r2SCAN predicts that Sr6Pt2Au in P-31m (+1.2% biaxial strain in the (0001) plane) has a lattice strain Δd/d0 of the (0001) planes of -1.076 %.

HSE06 predicts that F₄HLi₅ in R3̄m (+4.5% biaxial strain in the (0001) plane) has a lattice strain Δd/d0 of the (0001) planes of -1.447 %.

r2SCAN predicts that Ge₂SiSn₂ in R3m (+2.4% biaxial strain in the (0001) plane) has a lattice strain Δd/d0 of the (0001) planes of -1.066 %.

r²SCAN+rVV10 predicts that CrSe₄Te₂W₂ in P3m1 (+1.5% biaxial strain in the (0001) plane) has a lattice strain Δd/d0 of the (0001) planes of -0.582 %.

r2SCAN predicts that BC₂V₆ in R3̄ (-1% biaxial strain in the (0001) plane) has a lattice strain Δd/d0 of the (0001) planes of 0.415 %.

r2SCAN gives β-NTa₂ (+0.75% biaxial strain in the (0001) plane) a lattice strain Δd/d0 of the (0001) planes of -0.593 %.

r2SCAN gives Ag₂CuIn₂Ni in P3m1 (-4.5% biaxial strain in the (0001) plane) a lattice strain Δd/d0 of the (0001) planes of 6.436 %.

r2SCAN predicts that PPt in R3̄m (-3% biaxial strain in the (0001) plane) has a lattice strain Δd/d0 of the (0001) planes of 12.53 %.

r2SCAN predicts that CNb₂Si in P6₃/mmc (+1% biaxial strain in the (0001) plane) has a lattice strain Δd/d0 of the (0001) planes of -1.014 %.

HSE06 gives CaO₈Rb₂Se₂ in R3̄m (-1.5% biaxial strain in the (0001) plane) a lattice strain Δd/d0 of the (0001) planes of 0.960 %.

r2SCAN gives HfZr2Co9 in R-3m (+2% biaxial strain in the (0001) plane) a lattice strain Δd/d0 of the (0001) planes of -1.416 %.

HSE06 predicts that O₈V₂Zn₃ in R3̄m (+2% biaxial strain in the (0001) plane) has a lattice strain Δd/d0 of the (0001) planes of -1.540 %.

r2SCAN gives SbInF6 in R-3 (-1.5% biaxial strain in the (0001) plane) a lattice strain Δd/d0 of the (0001) planes of 1.087 %.

HSE06 predicts that CaSn₂Te₃ in P3̄m1 (-2% biaxial strain in the (0001) plane) has a lattice strain Δd/d0 of the (0001) planes of 1.902 %.

r2SCAN predicts that C₃Ge₇Si₄ in R3m (+1.6% biaxial strain in the (0001) plane) has a lattice strain Δd/d0 of the (0001) planes of -0.532 %.

r2SCAN predicts that Cd₅S₄Se in R3m (+0.5% biaxial strain in the (0001) plane) has a lattice strain Δd/d0 of the (0001) planes of -0.450 %.